Simulation summary

## ordered In0.5Al0.5P in P-4m2, no. 115, Sr_In, Δμi = 0 for all elements, relative to the elemental phases
HSE06 results
remark: not checked against measurements
defect formation enthalpy with the Fermi energy at midgap: 0.41 eV
most stable charge state with the Fermi level at midgap: -1 e
formation energy at the VBM for charge state +2: 0.69 eV
formation energy at the VBM for charge state 0: 1.16 eV
formation energy at the VBM for charge state -1: 1.54 eV

## cubic BN, Nb_B, Δμi = 0 for all elements, relative to the elemental phases
r2SCAN with HSE06 band edges results
remark: not converged with the cell's size; not checked against measurements
defect formation enthalpy with the Fermi energy at midgap: 10.09 eV
most stable charge state with the Fermi level at midgap: 1 e

## Ga7AlAs8 in F-43m, Si on As's site, an ordered alloy, on the 16e site with 4 Ga neighbours at a mean 2.46 Å, with the pure elements as reservoirs
rev-vdW-DF2 with HSE06 band edges results
remark: not checked against measurements
defect formation enthalpy with the Fermi energy at midgap: 1.00 eV
most stable charge state with the Fermi level at midgap: -1 e

## ordered Mg0.25Zn0.75Se in P-43m, no. 215, F_Se, ordered alloy, chemical potentials referenced to the elemental phases
rev-vdW-DF2 with HSE06 band edges results
remark: not checked against measurements
defect formation enthalpy with the Fermi energy at midgap: -1.90 eV
most stable charge state with the Fermi level at midgap: 1 e